With PBEsol ΔSCF on r2SCAN+rVV10 geometries, we obtain for a Sc atom (bonded to 15 C) of gaseous tris(methylcyclopentadienyl)scandium (Sc(MeCp)3) (free molecule) (remark: its lab check passed, but lacked some of these elements; its calibration, in a metal, may not carry over; less sure for a transition metal in a compound) a core-level Sc 2p3/2 binding energy (from the vacuum level, calibrated to one measured line) of 405.26 eV.